Sc<sub>2</sub>Ni<sub>2</sub>Pb in Cmmm, orthorhombic, (111) surface plane, no spin by r2SCAN => surface energy σ 1.20 J m⁻²
CaIrO3-type NaMgF<sub>3</sub>, (001) surface plane by r2SCAN => surface energy σ 0.74 J m⁻²
Cs<sub>4</sub>Zr<sub>6</sub>SbTe<sub>11</sub> in Pm, monoclinic, (001) surface plane, another cut by r2SCAN => surface energy σ 0.42 J m⁻²
Li<sub>2</sub>Lu<sub>2</sub>Cu<sub>2</sub>P<sub>3</sub> in P-3m1, trigonal, (0001) surface plane by r2SCAN => surface energy σ 0.98 J m⁻²